crystal; case; method; remark; result
amorphous Si3N4 film surface with NH2 and NH site densities of 4.3 and 4.3 nm⁻², respectively; "reaction Mo(CO)6 → MoC6O6(NH2)* (in which the surface's Si-N bond parts, with what it took from the surface in brackets) at a full inhibitor layer of benzenethiol (bound by PhSH + NH2* → C6H5S* + NH3; 3.4 per nm²), less one molecule per cell,, A = 1.16 nm² per cell"; r2SCAN+rVV10; "one patch of a glass that a learned potential made; the slab has a lower form"; "transition-state Bader charge of the reacting Si atom 3.15 e; transition-state Bader charge of the reacting N atom -1.68 e; transition-state Bader charge of the reacting C atom 0.94 e; transition-state Bader charge of the reacting O atom -1.29 e"
a-SiO2 (4.1 OH/nm²); "reaction [C11H19O2]* + HfCl4 → Cl* + [C11H19O2]HfCl3 at a full inhibitor layer of 2,2,6,6-tetramethyl-3,5-heptanedione (enol) (bound by Hthd + OH* → C11H19O2* + H2O; 1.4 per nm²), A = 1.45 nm² per cell"; r2SCAN+rVV10; "an unconfirmed saddle; one patch of a glass that a learned potential made; the reference layer relaxed to a lower form; the slab has a lower form"; "transition-state Bader charge of the reacting Si atom 3.27 e; transition-state Bader charge of the reacting O atom -1.36 e; transition-state Bader charge of the reacting Hf atom 2.53 e; transition-state Bader charge of the reacting Cl atom -0.66 e"
bare W(110) slab; reaction SiMe2(C2H4CF3)(NMe2) → SiMe2(C2H4CF3)* + NMe2* (SiMe2(C2H4CF3)(NMe2) = (dimethylamino)dimethyl(3,3,3-trifluoropropyl)silane), A = 1.13 nm² per cell; r2SCAN+rVV10; crowded by its periodic images; "transition-state Bader charge of the reacting Si atom 2.17 e; transition-state Bader charge of the reacting N atom -1.30 e"